Computed values

compound  symmetry  case  functional  largest lasting moment of a d shell in the paramagnet [μB]  largest instantaneous moment of a d shell [μB]
beta-GaS  -  Mn_Ga center, 1/16 substitution  PBEsol+DMFT  4.414  4.488
Sc2TiN3  I4/mmm  B substituting for N (next to 5 Sc and 1 Ti), 1 in 15  PBEsol+DMFT  0.054  1.407
MnCuZn6 intermetallic  P4/mmm  neutral v_Cu center, supercell size: 32 atoms  PBEsol+DMFT  2.872  3.104
Mn2CoSn  F-43m  Zn substituting for Mn (next to 4 Co and 4 Mn), 1 in 16  PBEsol+DMFT  3.184  3.412
RuB2  Pmmn  -  PBEsol+DMFT  0.046  1.505
MnPdCu4 intermetallic  F-43m  Re_Mn center, 1/4 substitution  PBEsol+DMFT  3.872  3.958
TaNiP (tantalum nickel phosphide)  Pnma  neutral v_Ta center, supercell size: 24 atoms  PBEsol+DMFT  0.043  0.995
TiCu2Al  Fm-3m  Ga substituting for Ti, 25% Ga  PBEsol+DMFT  0.228  1.663